| Compound | System | Theory | Remark | Lower bound on log10 of the TiN(100):SiO2 uptake-rate ratio at 150 °C | Lower bound on log10 of the TiN(100):SiO2 uptake-rate ratio at 250 °C | Lower bound on log10 of the TiN(100):SiO2 uptake-rate ratio at 350 °C | Upper bound of the log10 uptake-rate ratio of TiN(100) to SiO2 at 150 °C | Upper bound of the log10 uptake-rate ratio of TiN(100) to SiO2 at 250 °C | Upper bound of the log10 uptake-rate ratio of TiN(100) to SiO2 at 350 °C |
|---|---|---|---|---|---|---|---|---|---|
| bare TiN(100) versus amorphous SiO2 with 4.1 OH per nm² | initial uptake of Mo(C6H6)2 with no inhibitor, 10 Pa precursor partial pressure | transition-state theory on r²SCAN+rVV10 (no better than guessing on published processes) | this method missed its lab check on sticking probabilities; first steps on ideal surfaces, not a film's selectivity; one patch of a glass that a learned potential made; the limits are for a further step that takes 1 s or no time; the slab has a lower form; this approach missed its lab check on selectivity; uptake on SiO2 may be too low | -2.8 | -2.2 | -1.7 | 0.1 | 2.8 | 4.7 |